| Formula | Theory | HSE06 Rashba fraction of the VBM spin texture [%] |
|---|---|---|
| rhombohedral CsPbF3 | HSE06 with spin-orbit coupling | 100 |